compound; symmetry; system; functional; remark; result
zircon-type HfSiO4; -; defect pair of oxygen-site nitrogen and a missing oxygen atom, most stable configuration on the diffusion path; r2SCAN meta-GGA; "a rival form or path lies close; not checked against measurements"; "relaxation volume (charge -1, Fermi level at the valence band top) -0.5 Å³; relaxation volume (charge -1, Fermi level at the conduction band bottom) -4.5 Å³"
4H-SiC; No. 186; defect pair of silicon-site scandium and silicon-site vanadium, charge-state-specific ground-state geometry; r2SCAN meta-GGA; not checked against measurements; "relaxation volume (charge 0) 11.5 Å³; slope of the formation energy with tensile biaxial strain in the (001) plane (charge 0) -370 meV/%; slope of the formation energy with tensile strain under uniaxial stress along [100] (charge 0, minimum over orientations) -153 meV/%; slope of the formation energy with tensile strain under uniaxial stress along [100] (charge 0, maximum over orientations) -137 meV/%"
wurtzite AlN; P63mc; Hf on Al's site next to Sc on Al's site, in its lowest form at each charge; r2SCAN meta-GGA; not checked against measurements; "relaxation volume (charge 0) 16.6 Å³; slope of the formation energy with tensile biaxial strain in the (001) plane (charge 0) -362 meV/%; slope of the formation energy with tensile strain under uniaxial stress along [100] (charge 0, minimum over orientations) -141 meV/%; slope of the formation energy with tensile strain under uniaxial stress along [100] (charge 0, maximum over orientations) -113 meV/%"
bcc Fe; -; substitutional cadmium atom; RPBE; this method missed its lab check; "relaxation volume 11.9 Å³; slope of the formation energy with tensile biaxial strain in the (110) plane -145 meV/%; slope of the formation energy with tensile strain under uniaxial stress along [100] -39 meV/%"